First-principles data

compound	theory	remark	result
gas-phase ion-pair formation e⁻ + AsH2(NEt2) → AsH2⁻ + NEt2⁺ (rearranged) + e⁻	B2GP-PLYP-D3(BJ)//ωB97X-D3(BJ)	not checked against measurements	thermochemical threshold E_th(0 K) 6.16 eV
dissociation of adsorbed CH3NC(CH2)N into CH2NC(CH2)N* and H* on Si-terminated NiSi2(111)	rev-vdW-DF2	not checked against measurements	energy of reaction with all species adsorbed separately 0.59 eV